Calculated properties

- B₃Ba₄LiN₆ (Im-3m): HSE calculated band gap 3.3 eV
- Ca3N2 (R-3c): r²SCAN mass density 2.72 g/cm3, E_coh 4.10 eV/atom; vs lab value: Ca3N2 (Ia-3): density 2.63 g/cm³ (given as specific gravity)
- (0001)-oriented C₄Ge₃Ti₂V₄ surface (P-6m2): r²SCAN electron work function 5.6 eV
- BiLaSrTe (F-43m): HSE calculated band gap 0.7 eV